Simulation summary

As-doped Ge (Fd-3m, 3.12 at.% substitutional As, 1.4×10²¹ cm⁻³) (periodic dopants in the neutral charge state, undoped r2SCAN lattice vectors, spin-orbit effects omitted, bottom of the conduction band taken at L) was studied in TASK on r2SCAN geometries (remark: not checked against measurements), where its number of conduction-band electrons per donor equals 1.